DFT results

| Crystal | Space group | System | Theory | Remark | Result | experimental value |
|---|---|---|---|---|---|---|
| Ti₄Ru₃Al | Pmmm, orthorhombic | - | PBEsol | - | lowest Γ-point phonon frequency excluding acoustic modes (imaginary reported as negative) 94.77 1/cm; dimensionless electron–phonon coupling λ_el-ph 0.221; conduction-electron mean free path at 300 K 8.190 nm | - |
| BSeCl | Amm2, orthorhombic | uniaxially strained by +2% along [010] | HSE06+D3 | - | lowest Γ-point phonon frequency excluding acoustic modes (imaginary reported as negative) 52.15 1/cm | - |
| LiCdPSe₄ | I-4, tetragonal | - | optB88-vdW | - | lowest Γ-point phonon frequency excluding acoustic modes (imaginary reported as negative) 41.07 1/cm | - |
| VIr2Rh | P4/mmm | - | optB88-vdW | - | lowest Γ-point phonon frequency excluding acoustic modes (imaginary reported as negative) 107.5 1/cm | - |
| Rh₅Cd | P4/mmm, tetragonal | - | PBEsol | - | lowest Γ-point phonon frequency excluding acoustic modes (imaginary reported as negative) 84.46 1/cm | - |
| Ni₇Ge | Fm-3m, cubic | under biaxial strain of +2.4% in the (001) plane | r2SCAN | - | lowest Γ-point phonon frequency excluding acoustic modes (imaginary reported as negative) 108.3 1/cm | - |
| Nb₃Pd₂ | I4/mmm, tetragonal | - | r2SCAN | - | lowest Γ-point phonon frequency excluding acoustic modes (imaginary reported as negative) 79.22 1/cm | - |
| Hf₂ScN | P6₃/mmc, hexagonal | same cell size and shape as Hf₂InN | PET-OMat-S (machine-learned potential) | - | lowest Γ-point phonon frequency excluding acoustic modes (imaginary reported as negative) 39.01 1/cm | - |
| Ag₂P₂O₇ | C2/m, monoclinic | - | PBEsol | doubtful: two programs disagree under PBEsol | lowest Γ-point phonon frequency excluding acoustic modes (imaginary reported as negative) 52.35 1/cm | - |
| Zr2Ti3Ir | R-3m | - | HISS | - | lowest Γ-point phonon frequency excluding acoustic modes (imaginary reported as negative) 105.6 1/cm | - |
| InGa2Sb3 | I-4m2 | - | PET-OMAD-S (machine-learned potential) | - | lowest Γ-point phonon frequency excluding acoustic modes (imaginary reported as negative) 41.22 1/cm; lattice thermal conductivity (κ_xx + κ_yy + κ_zz)/3 at 300 K 10.25 W/m·K; 300 K lattice thermal conductivity (LTC) transverse to the c axis 11.37 W/m·K; lattice thermal conductivity κ_L along c at 300 K 8.021 W/m·K; directionally averaged lattice thermal conductivity at 300 K without isotope scattering 10.34 W/m·K | - |
| InAl₃AsSb₃ | R3m, rhombohedral | same cell size and shape as InAl₃PSb₃ | PBEsol | - | lowest Γ-point phonon frequency excluding acoustic modes (imaginary reported as negative) 35.30 1/cm | - |
| Cd₄BeTe₅ | R3m, rhombohedral | uniaxially strained by -1% along [0001] | r2SCAN | - | lowest Γ-point phonon frequency excluding acoustic modes (imaginary reported as negative) 21.52 1/cm; mean electronic dielectric constant ε_∞ 7.371; isotropically averaged refractive index n(λ → ∞) 2.715 | - |
| Hf₄AgGaN₂ | P-6m2, hexagonal | - | PBEsol | - | lowest Γ-point phonon frequency excluding acoustic modes (imaginary reported as negative) 46.39 1/cm; phonon-limited basal-plane resistivity at 300 K 27.37 uOhm cm; ρ_c (phonon-limited, 300 K) 58.21 uOhm cm; conduction-electron mean free path at 300 K 5.956 nm | - |
| Nb₂MnVPt₄ | Cmmm, orthorhombic | - | PBEsol | - | lowest Γ-point phonon frequency excluding acoustic modes (imaginary reported as negative) 95.25 1/cm | - |
| L12 ZrRh₃ | - | +3.6% biaxial (111) strain at constant perpendicular cell length | PET-MAD-S 1.6 (machine-learned potential) | - | lowest Γ-point phonon frequency excluding acoustic modes (imaginary reported as negative) 114.2 1/cm | - |
| thortveitite-type Sc2Ge2O7 | C2/m | +3% biaxial strain in the (100) plane, other dimensions held | r2SCAN | - | lowest Γ-point phonon frequency excluding acoustic modes (imaginary reported as negative) 63.78 1/cm; mean electronic dielectric constant ε_∞ 3.604; isotropically averaged refractive index n(λ → ∞) 1.898 | unstrained Sc2Ge2O7 (C2/m): refractive index 1.847 |
| Ta3Mg | P4/mmm | - | PBEsol | - | lowest Γ-point phonon frequency excluding acoustic modes (imaginary reported as negative) 103.0 1/cm | - |
| RbF₂ | I4/mmm, tetragonal | uniaxial [100] strain of +3%, laterally clamped | AM05 | - | lowest Γ-point phonon frequency excluding acoustic modes (imaginary reported as negative) -66.20 1/cm | - |
| Cd₂Hg₂ZnSe₅ | R3m, rhombohedral | under biaxial strain of +2.4% in the (10-10) plane | PET-OMat-S (machine-learned potential) | - | lowest Γ-point phonon frequency excluding acoustic modes (imaginary reported as negative) 21.66 1/cm | - |
| GeSi₃ | C2/m, monoclinic | - | PBEsol | - | lowest Γ-point phonon frequency excluding acoustic modes (imaginary reported as negative) 88.50 1/cm | - |
| FrInO₂ | I-42d, tetragonal | uniaxially strained by +1% along [100] | PBEsol | - | lowest Γ-point phonon frequency excluding acoustic modes (imaginary reported as negative) 57.51 1/cm; mean electronic dielectric constant ε_∞ 4.227; isotropically averaged refractive index n(λ → ∞) 2.056 | - |
| Ga2NSb | Pmc21 | at 4 GPa | PBEsol | - | lowest Γ-point phonon frequency excluding acoustic modes (imaginary reported as negative) 26.93 1/cm | - |
| In₂Al₃P₃Sb₂ | R3m, rhombohedral | - | r2SCAN | - | lowest Γ-point phonon frequency excluding acoustic modes (imaginary reported as negative) 32.29 1/cm | - |